First-principles data

According to PBEsol+DMFT, Fe₃Pt₂Ni₅ (P4/mmm, No. 123) has a largest lasting moment of a d shell in the paramagnet of 2.390 μB and a largest instantaneous moment of a d shell of 2.691 μB. At the DFT-HSE06 level, a Bi(Se) center (site 2 of 3) in Cd₂SeTe (Pmm2, No. 25) (substituted fraction x = 1/6) shows a computed widest gap near the Fermi level of 0.771 eV and a computed gap between filled and empty levels of 0.000 eV. At the DFT-r2SCAN level, HfZrBiSb (112̄0) (P3̄m1, No. 164) (slab thickness = 8.2 Å) shows a surface energy of 1.0 J/m2. At the DFT-PBEsol level, a N(O) center (next to 1 Cu and 2 W) in CuGaW₂O₈ (C2/c, No. 15) (substituted fraction x = 1/32) shows a net spin moment of the cell of 1 μB and a largest spin moment on one atom of 0.239 μB. At the r²SCAN+D4 level, Mg5Zn3O8 (P2/m) shows a computed widest gap near the Fermi level of 3.763 eV and a computed gap between filled and empty levels of 3.763 eV. At the DFT-r2SCAN level, ZnSe (R3m) shows a lattice constant a of 4.000 Å, a lattice constant c of 49.23 Å, a density of 5.271 g/cm³, a mean distance to the nearest neighbour of 2.452 Å and a shortest distance between two atoms of 2.451 Å. In the lab, ZnSe (sphalerite, F-43m) shows a density of 5.264 g/cm³. At the HSEsol+SOC level, YPdNiIn (110) (F4̄3m, No. 216) (slab thickness = 7.0 Å) shows a work function of 3.7 eV. According to DFT-HSE06, CdZnS₂ (100) (P4̄m2, No. 115) (slab thickness = 9.8 Å) has a mean distance to the nearest neighbour of 2.390 Å, a distance between the film's outermost nuclei of 8.453 Å and a shortest distance between two atoms of 2.287 Å. According to DFT-HSE06, Al2MnWO8 (Cmmm) has a net magnetic moment of 0.2 μB/atom. At the OFR2 level, HfNb2V3N6 (P3m1) shows a density of states within about 0.4 eV of the Fermi level of 0.369 states/eV per atom. According to r²SCAN+D4, a neutral Ga(Al) center in GaAlSe₃ (R3c, No. 161) (relative to the pure elements, supercell of 30 atoms) (remark: doubtful: it includes the strain energy of another functional's geometry) has a formation energy of 1.1 eV. At the BEEF-vdW level, a Nb(Fe) center in Heusler FeCo₂Ga (substituted fraction x = 1/8) (remark: doubtful: it includes the strain energy of another functional's geometry) shows a substitution energy of -0.1 eV. According to DFT-r2SCAN, the (010) surface of Ag2TlAsS4 (I222) (10.1 Å film) has an electron affinity of 4.1 eV. At the DFT-PBEsol level, a Sb(Mg) center in Li₂CaMgCl₆ (R3, No. 146) (substituted fraction x = 1/4) shows a substitution energy of 5.0 eV. According to TM, Au₈Ag₃In₂ (Cmmm, No. 65) (remark: doubtful: it includes the strain energy of another functional's geometry) has a formation energy of 0.0 eV/atom. At the r²SCAN+SOC level, a neutral V(Nb) center in NbMo₃ (P4/mmm, No. 123) (32 atoms/cell) shows a density of states within about 0.4 eV of the Fermi level of 0.651 states/eV per atom. At the DFT-r2SCAN level, the (110) surface of Fe4Pt (I4/m) (13.8 Å film) shows a net magnetic moment of 2.5 μB/atom. According to DFT-HSE06, Cu₂Al₃ (112̄0) (P3̄m1, No. 164) (slab thickness = 8.2 Å) has a computed band gap of 0.0 eV. At the DFT-r2SCAN level, a K(Sr) center (site 1 of 2) in BaSr₃Ti₄O₁₂ (P4/mmm, No. 123) (substituted fraction x = 1/6) shows a lattice constant a of 3.930 Å, a lattice constant c of 15.74 Å, a mean distance from the doped site to its 12 nearest neighbours of 2.809 Å and a change in volume per atom of 0.213 %. At the TM level, YZr₂N₃ (001) (I4/mmm, No. 139) (slab thickness = 7.0 Å) shows a density of states within about 0.2 eV of the Fermi level of 0.237 states/eV per atom. According to r²SCAN+D4, MgHg₂Zn₂Se₅ (100) (I4̄m2, No. 119) (slab thickness = 8.3 Å) has an ionization energy of 5.7 eV. At the AM05 level, Pt2NiCu2Al7 (Cm) (remark: doubtful: it includes the strain energy of another functional's geometry) shows a formation energy of -0.4 eV/atom. According to DFT-HSE06, Ni₃AgCu₂Al₈ (Pm, No. 6) has a volume of 14 Å³/atom. At the DFT-r2SCAN level, TiAl₅ (Cmmm, No. 65) shows a lattice constant a of 3.937 Å, a lattice constant b of 12.43 Å and a lattice constant c of 3.868 Å.